r2SCAN meta-GGA run on amorphous Ga-Zn mixed oxide with a molar Ga-to-Zn ratio of 2:1, O atom (bonded to 3 Ga; 3.11 Å from the defect) at an O vacancy (charge +2; the missing O was bonded to 2 Ga and 1 Zn; nearest metals Zn at 2.4 Å, Ga at 2.5 Å, Ga at 2.8 Å, Ga at 2.9 Å and Zn at 3.3 Å) (remark: such values missed their lab check; a learned potential made the glass; the sign means little, as η is near 1) finished: ¹⁷O quadrupolar coupling constant C_Q = 4.15 MHz, quadrupolar asymmetry parameter ηQ = 0.94
r2SCAN meta-GGA run on amorphous Ga-Zn oxide (Ga:Zn = 1:2), O atom (bonded to 4 Zn at 1.94 to 2.04 Å), defect-free, quenched sample 4 (remark: such values missed their lab check; a learned potential made the glass) finished: ¹⁷O quadrupolar coupling constant C_Q = -1.51 MHz, quadrupolar asymmetry parameter ηQ = 0.21
r2SCAN meta-GGA run on amorphous In-Ga-Zn oxide (In:Ga:Zn = 1:4:1), O atom (bonded to 2 Ga and 1 Zn at 1.86 to 1.92 Å), defect-free, quenched sample 4 (remark: such values missed their lab check; a learned potential made the glass) finished: ¹⁷O quadrupolar coupling constant C_Q = 5.38 MHz, quadrupolar asymmetry parameter ηQ = 0.63
r2SCAN meta-GGA run on amorphous In-Zn mixed oxide with a molar In-to-Zn ratio of 5:1, O atom (of a hydroxyl; neighbours Zn at 2.25 Å (which has 4 O), In at 2.25 Å (4 O), In at 2.40 Å (6 O); H at 0.973 Å; 0.97 Å from the defect) at interstitial H (charge -1; as a hydroxyl; nearest metals Zn at 2.5 Å, Zn at 2.7 Å, In at 2.8 Å, In at 2.8 Å and In at 2.9 Å) (remark: such values missed their lab check; a learned potential made the glass; it may ionize in a larger cell; metals trap two of the electrons, and in HSE06 such forms are almost never as stable as charge +1) finished: ¹⁷O quadrupolar coupling constant C_Q = -6.43 MHz, quadrupolar asymmetry parameter ηQ = 0.12
r2SCAN meta-GGA run on amorphous In-Ga oxide (In:Ga = 1:2), O atom (bonded to 1 In and 3 Ga at 1.86 to 2.34 Å), defect-free, quenched sample 6 (remark: such values missed their lab check; a learned potential made the glass; the sign means little, as η is near 1) finished: ¹⁷O quadrupolar coupling constant C_Q = -3.40 MHz, quadrupolar asymmetry parameter ηQ = 0.90
r2SCAN meta-GGA run on non-crystalline In–Ga–Zn oxide with [In]:[Ga]:[Zn] = 4:1:1, O atom (bonded to 3 In and 1 Zn; 2.71 Å from the defect) at an O vacancy (charge 0; the missing O was bonded to 3 In and 2 Zn; nearest metals In at 1.5 Å, In at 2.3 Å, In at 2.4 Å, Zn at 2.4 Å and Zn at 2.5 Å) (remark: such values missed their lab check; a learned potential made the glass) finished: ¹⁷O quadrupolar coupling constant C_Q = -1.95 MHz, quadrupolar asymmetry parameter ηQ = 0.81
LAK on r2SCAN geometries run on non-crystalline In–Ga–Zn oxide with [In]:[Ga]:[Zn] = 1:2:1, O atom (bonded to 2 Ga and 2 Zn; 3.98 Å from the defect) at interstitial H (charge -1; as a hydroxyl; nearest metals Zn at 2.3 Å, Zn at 2.4 Å, Zn at 2.6 Å, Ga at 2.8 Å and Ga at 3.5 Å) (remark: such values missed their lab check; a learned potential made the glass; metals trap two of the electrons, and in HSE06 such forms are almost never as stable as charge +1; includes a lasting rearrangement of the glass) finished: ¹⁷O quadrupolar coupling constant C_Q = 4.67 MHz
r2SCAN meta-GGA run on non-crystalline In–Ga–Zn oxide with [In]:[Ga]:[Zn] = 2:1:3, O atom (bonded to 3 In and 1 Zn; 2.62 Å from the defect) at interstitial H (charge -1; as a hydroxyl; nearest metals Zn at 2.5 Å, In at 2.5 Å, Zn at 2.5 Å, Zn at 2.6 Å and In at 2.7 Å) (remark: such values missed their lab check; a learned potential made the glass; it may ionize in a larger cell; metals trap two of the electrons, and in HSE06 such forms are almost never as stable as charge +1) finished: ¹⁷O quadrupolar coupling constant C_Q = 1.82 MHz, quadrupolar asymmetry parameter ηQ = 0.67
r2SCAN meta-GGA run on amorphous Ga-Zn oxide (Ga:Zn = 1:1), O atom (bonded to 1 Ga and 2 Zn; 3.34 Å from the defect) at an O vacancy (charge +2; the missing O was bonded to 4 Zn; nearest metals Zn at 2.3 Å, Zn at 2.5 Å, Zn at 2.7 Å, Zn at 2.7 Å and Ga at 3.3 Å) (remark: such values missed their lab check; a learned potential made the glass) finished: ¹⁷O quadrupolar coupling constant C_Q = 5.53 MHz, quadrupolar asymmetry parameter ηQ = 0.82
LAK on r2SCAN geometries run on non-crystalline In–Ga–Zn oxide with [In]:[Ga]:[Zn] = 5:1:6, O atom (bonded to 1 Ga and 2 Zn; 2.77 Å from the defect) at an O vacancy with one H 2.6 Å away (charge -1; as H on metal; the missing O was bonded to 2 In and 2 Zn; the metals nearest to the vacant site are In at 1.6 Å, In at 1.9 Å, Zn at 2.6 Å, Zn at 2.7 Å and Zn at 2.9 Å) (remark: such values missed their lab check; a learned potential made the glass; it may ionize in a larger cell; metals trap two of the electrons, and in HSE06 such forms are almost never as stable as charge +1) finished: ¹⁷O quadrupolar coupling constant C_Q = 3.30 MHz
HSE06 on r2SCAN geometries run on amorphous In-Ga-Zn oxide (In:Ga:Zn = 3:2:1), O atom (bonded to 3 In and 1 Ga at 1.86 to 2.54 Å), defect-free, quenched sample 8 (remark: such values missed their lab check; a learned potential made the glass) finished: ¹⁷O quadrupolar coupling constant C_Q = -3.02 MHz
HSE06 on r2SCAN geometries run on a-InGaZnO4 model prepared by cooling at 3 K/ps, O atom (bonded to 1 Ga and 3 Zn; 2.79 Å from the defect) at an O vacancy with one H 2.2 Å away (charge -1; as H on metal; the missing O was bonded to 2 Ga and 1 Zn; the metals nearest to the vacant site are Ga at 1.6 Å, Ga at 1.6 Å, Zn at 2.1 Å, Ga at 3.2 Å and Zn at 3.4 Å) (remark: such values missed their lab check; a learned potential made the glass; metals trap two of the electrons, and in HSE06 such forms are almost never as stable as charge +1) finished: ¹⁷O quadrupolar coupling constant C_Q = 2.32 MHz
r2SCAN meta-GGA run on amorphous In-Zn oxide (In:Zn = 2:1), O atom (bonded to 2 In and 1 Zn at 1.98 to 2.16 Å), defect-free, quenched sample 4 (remark: such values missed their lab check; a learned potential made the glass) finished: ¹⁷O quadrupolar coupling constant C_Q = 5.40 MHz, quadrupolar asymmetry parameter ηQ = 0.40
r2SCAN meta-GGA run on non-crystalline In–Ga–Zn oxide with [In]:[Ga]:[Zn] = 3:1:1, O atom (bonded to 2 In and 1 Ga; 2.63 Å from the defect) at an O vacancy holding two H (charge 0; as two H on metals; the missing O was bonded to 3 In and 1 Zn; nearest metals In at 2.1 Å, In at 2.1 Å, Zn at 2.3 Å, In at 2.5 Å and Zn at 2.9 Å) (remark: such values missed their lab check; a learned potential made the glass; the sign means little, as η is near 1) finished: ¹⁷O quadrupolar coupling constant C_Q = 4.43 MHz, quadrupolar asymmetry parameter ηQ = 0.90
r2SCAN meta-GGA run on amorphous In-Zn mixed oxide with a molar In-to-Zn ratio of 1:2, O atom (bonded to 2 In and 2 Zn; to 2 In and 3 Zn without the defect; 1.97 Å from the defect) at interstitial H (charge +1; as a hydroxyl; nearest metals Zn at 2.5 Å, Zn at 2.5 Å, Zn at 2.7 Å, Zn at 2.7 Å and In at 2.8 Å) (remark: such values missed their lab check; a learned potential made the glass) finished: ¹⁷O quadrupolar coupling constant C_Q = -2.12 MHz, quadrupolar asymmetry parameter ηQ = 0.79
HSE06 on r2SCAN geometries run on amorphous Ga-Zn mixed oxide with a molar Ga-to-Zn ratio of 5:1, O atom (bonded to 3 Ga; 3.39 Å from the defect) at an O vacancy holding one H (charge -1; as H on metal; the missing O was bonded to 3 Ga; nearest metals Ga at 1.8 Å, Ga at 1.8 Å, Ga at 2.5 Å, Ga at 3.4 Å and Ga at 3.7 Å) (remark: such values missed their lab check; a learned potential made the glass; metals trap two of the electrons) finished: ¹⁷O quadrupolar coupling constant C_Q = 4.81 MHz